Calculated properties

Crystal; Symmetry; Case; Functional; Remark; Result
O at an interstitial site in a-InGaZnO4; -; at a site where it rests at charge 0 as a peroxide ion, with O bonded to Ga at 1.86 Å, Ga at 2.25 Å, and O bonded to Zn at 1.92 Å; HSE06 (relaxed in HSE06); "a learned potential made the glass; not checked against measurements, and a related check on crystals missed; one site in one model; includes a lasting rearrangement of the glass"; effective correlation energy U -0.11 eV
Ge(100)-(2×1) with one OH and one H per dimer, all OH on the same side of the dimer row; -; reaction O-H* + WF6 → O-WF5* + HF (first ligand exchange), 1.28 nm² cell; transition-state theory on r2SCAN+rVV10; this method missed its lab check on barriers; "log10 r (r in s⁻¹ per free site), from the gas phase at 1 Torr and 100 °C 2.4; log10 r (r in s⁻¹ per free site), from the gas phase at 1 Torr and 200 °C 2.0; log10 r (r in s⁻¹ per free site), from the gas phase at 1 Torr and 300 °C 1.8; log10 r (r in s⁻¹ per free site), from the gas phase at 1 Torr and 400 °C 1.7; lg(k/s⁻¹), adsorbed state → TS, at 100 °C 3.7; lg(k/s⁻¹), adsorbed state → TS, at 200 °C 5.7"
YNi4B; P6/mmm; r2SCAN structure; HSE06 + Boltzmann transport with a constant mean free path; "the same calculation in r2SCAN missed its lab check; so anisotropic that a polycrystal's value can lie far from the mean"; "apparent carrier density 1/(e·abs(⟨RH⟩)) at 295 K 3.50 ×10²² cm⁻³; Hall-effect mobility at 295 K per nm of carrier mean free path 1.03 cm²/Vs"
fcc Ir; -; substitutional scandium (ScIr); RPBE; the same calculation in PBEsol missed its lab check; "V_rel 3.3 Å^3; slope of the defect formation energy versus biaxial strain in the (111) plane (tensile positive) -101 meV/%; strain derivative of the defect formation energy under uniaxial tension along [100] -30 meV/%"
amorphous In-Ga-O with In:Ga = 2:1; -; O atom (bonded to 2 In and 1 Ga at 1.86 to 2.19 Å), defect-free, quenched sample 2; r2SCAN with semicore states; "such values missed their lab check; a learned potential made the glass"; ¹⁷O quadrupolar coupling constant C_Q 5.45 MHz
amorphous oxide with a metal composition of In:Ga:Zn = 2:1:3; -; "O atom (bonded to 3 In and 1 Zn; to 2 In and 1 Zn without the defect; 2.62 Å from the defect) at an O vacancy holding two H (charge 0; as two H on metals; the missing O was bonded to 1 In and 2 Zn; nearest metals Zn at 2.2 Å, In at 2.2 Å, Zn at 2.4 Å, In at 2.9 Å and Zn at 3.2 Å)"; r²SCAN; "such values missed their lab check; a learned potential made the glass"; "¹⁷O quadrupolar coupling constant C_Q 3.52 MHz; quadrupolar asymmetry parameter ηQ 0.34"
bare C54-TiSi2(001); -; "C atom (bonded to 3 H and Si; one of 3 alike) of intact adsorbed SiHMe3, coverage 0.64 per nm²"; r2SCAN on r2SCAN+rVV10 geometries; "the thin slab distorts; the surface is metastable, as it has a lower form; at best metastable, as a reacted form is lower; the hole is probably overscreened in this small cell"; "Q_Bader of C (final state, incl. core-hole charge) -1.45 e; adsorbate Bader electron gain in the core-hole state (overstates charge transfer) 0.30"
CO adsorbed on bare α-quartz SiO2(0001), closed by siloxane bridges; -; coverage 0.70 per nm², intact; rev-vdW-DF2//r2SCAN+rVV10; not checked against measurements; binding energy to the surface (negative if bound) -0.12 eV